1. monoclinic hafnium(IV) oxide (P2_1/c, #14), strontium incorporated on the hafnium sublattice adjacent to tungsten incorporated on the hafnium sublattice, charge -2, spin 1, about C1 symmetry, nucleus: W with 7 O at 1.95 to 2.24 Å, part of the defect and with the most spin: r2SCAN on HSE06 geometries (remark: transition-metal guests' couplings missed their lab check; the orbital term is left out, and may be large; the isotropic part lacks core polarization; in a test radical the isotropic part was over 25% off the all-electron value) ¹⁸³W anisotropic HFCC (A∥ − A_iso)/2 8.76 MHz